crystal; case; method; remark; shift of the vacuum level from the unmodified surface (against the potential deep in the slab) [eV]
OH-bearing a-SiO₂ + 1.4 HF(ads)/nm² in a rearranged geometry; 1.45 nm² slab cell; rev-vdW-DF2//r2SCAN+rVV10; "a rebuilt layer, which a real surface needn't reach; one patch of a glass that a learned potential made"; 0.23
initially clean bixbyite In₂O₃(111) with 0.6 O atoms per nm² each replaced by 2 Br; 1.78 nm² slab cell; HSE06//r2SCAN+rVV10; -; 0.26
hydroxylated m-HfO₂(001) (7.6 bridging OH/nm²) after adsorption of 5.7 HF/nm²; 1.05 nm² slab cell; HSE06//r2SCAN+rVV10; a rebuilt layer, which a real surface needn't reach; -0.27
a rearranged form of bare β-Ga2O3(010), after adsorbing 20.4 H per nm²; 1.37 nm² cell; r2SCAN+rVV10; a rebuilt layer, which a real surface needn't reach; -1.36
Si(110):H (one H per top Si atom) after 9.6 nm⁻² of the H is displaced by F; 1.25 nm² slab cell; rev-vdW-DF2//r2SCAN+rVV10; r2SCAN+rVV10 missed its lab check on level shifts; 1.68
β-Si₃N₄ (101̄0) facet modified from the bare state by swapping out 2 N for 3 O at a coverage of 2.3 swaps per nm²; 1.32 nm² slab cell; HSE06//r2SCAN+rVV10; a rebuilt layer, which a real surface needn't reach; -0.27
rearranged F-containing amorphous Al₂O₃ after adsorption of 7.2 HF/nm²; 1.11 nm² slab cell; RPBE//r2SCAN+rVV10; "a rebuilt layer, which a real surface needn't reach; one patch of a glass that a learned potential made"; -0.16
initially bare AlN(101̄0) after substitution of 1.1 N per nm², each by 3 Br; 0.93 nm² slab cell; rev-vdW-DF2//r2SCAN+rVV10; -; 0.91
Si0.5Ge0.5(100)-(2×1), with one H on each dimer atom, after replacing 0.8 H per nm² by F; 1.23 nm² cell; rev-vdW-DF2//r2SCAN+rVV10; "one random arrangement of the alloy; r2SCAN+rVV10 missed its lab check on level shifts"; 0.17
a rearranged form of amorphous InGaZnO4 with OH, after replacing 6.9 OH per nm² by F; 1.16 nm² cell; rev-vdW-DF2//r2SCAN+rVV10; one patch of a glass that a learned potential made; 1.71
N/Ge(100), coverage 6.3 N nm⁻², adsorbed on the clean p(2×2) buckled-dimer reconstruction; 1.28 nm² slab cell; RPBE//r2SCAN+rVV10; "a rebuilt layer, which a real surface needn't reach; r2SCAN+rVV10 missed its lab check on level shifts"; -0.08
hydroxylated wurtzite ZnO(0001) with 5.6 bridging OH per nm², after adsorbing 1.8 HCl per nm²; 1.08 nm² slab cell; RPBE//r2SCAN+rVV10; "a rebuilt layer, which a real surface needn't reach; the polar slab has an unscreened field"; 1.40
rearranged fluorinated (110)-oriented rutile TiO₂ surface with terminal and bridging F species, after adsorption of 3.5 × 10¹⁴ HF molecules/cm²; 1.15 nm² slab cell; rev-vdW-DF2//r2SCAN+rVV10; "a rebuilt layer, which a real surface needn't reach; sensitive to the slab's thickness"; -0.48
rearranged hexagonal La₂O₃(0001) surface, hydroxylated with OH groups, with 10.0 Cl/nm² substituted one-for-one for OH; 1.20 nm² slab cell; r2SCAN+rVV10; a rebuilt layer, which a real surface needn't reach; 2.05
HCl/m-ZrO₂(1̄11) at a coverage of 6.8 HCl per nm², starting from the clean surface; 1.33 nm² slab cell; rev-vdW-DF2//r2SCAN+rVV10; a rebuilt layer, which a real surface needn't reach; 1.46
monolayer MoS2, after adsorbing 11.5 F per nm²; 1.40 nm² cell; HSE06//r2SCAN+rVV10; "a rebuilt layer, which a real surface needn't reach; its electronic state is in doubt"; 0.38